{"compound": "Pt(CH3)2(CO)2* decomposition to Pt(CH3)2(CO)* + CO* on an Si-terminated PtSi(011) slab with axes labelled so that b < a < c", "method": "rev-vdW-DF2", "remark": "it probably has a faster way to split", "r(Pt···C) of the scissile bond in the transition structure [angstrom]": 2.47, "imaginary frequency of the transition state (magnitude, rigid slab) [1/cm]": 75, "net QTAIM charge on the adsorbate in the transition state [e]": -0.99, "ZPE correction to the forward barrier [eV]": -0.05}